compound & space group & case & functional & remark & formation energy relative to the most stable Sn site in the extreme Co-rich limit, where a native defect has zero formation energy [eV] & formation energy relative to the most stable Sn site in the extreme Si-rich limit, where a native defect has zero formation energy [eV] & formation energy relative to the most stable Sn site, at the midpoint of the chemical potential range [eV] \\
\hline
CoSi₂ & Fm3̄m, No. 225 & Sn_Si defect & RPBE & not checked against measurements & 0.00 & 0.00 & 0.00 \\